r2SCAN+rVV10 run on stepped Cu(100) with a single Cu adatom and a close-packed step having Co at every second edge position (remark: this method missed its lab check on barriers; the added element's arrangement is assumed) finished: terrace migration energy for hopping, upper terrace = 0.620 eV, diffusion barrier for hopping along the lower step edge = 0.359 eV, E_hop for descent over the step (from the upper edge) = 0.883 eV, ΔEES for the hopping mechanism, ETS(descent) − ETS(terrace) = 0.284 eV, step-descent barrier by exchange, from the upper step edge = 0.469 eV, EES (exchange), descent saddle relative to terrace saddle = -0.130 eV